{"formula": "TiZrPtS6", "sg": "P3m1", "xc": "r2SCAN+D3(BJ)", "bulk modulus B0 [GPa]": 44}
{"formula": "Ba2SrMn2O8", "sg": "R-3m", "xc": "GGA-PBEsol", "bulk modulus B0 [GPa]": 82}